When AuIn [R-3m] is calculated with PBEsol+SOC, the calculated band gap is 0.00 eV. In experiments on AuIn (phase not stated), the band gap is 0 eV (a metal, no gap).
When Zr3Nb2N5 [R-3m] is calculated with GGA-PBEsol, the density of states within about 0.2 eV of the Fermi level is 0.373 states/eV per atom.
We ran r²SCAN on WSnO5 [Pm] (+1.6% biaxial strain in the (001) plane, other dimensions held) (remark: doubtful) and found that its electron effective mass is 0.67 m_e.
We ran SevenNet-0 (machine-learned potential) on Hf2SnBaO6 [P4/mmm] and found that its bulk modulus is 169 GPa.